Calculated properties

Ir migration by the vacancy mechanism in Ni2Si (Pnma) (on Ni's site, paired with a vacancy of Ni, axes b < a < c) was studied in optB86b-vdW on r2SCAN geometries (remark: not checked against measurements), where its solute-vacancy binding energy (positive if they attract) equals 0.13 eV. Zn diffusion by exchange with a vacancy in Al3Ni2 (P-3m1) (Ni-site substitutional–vacancy pair, vacancy also on the Ni site) was studied in RPBE on r2SCAN geometries (remark: not checked against measurements), where its solute-vacancy binding energy (positive if they attract) equals 0.11 eV.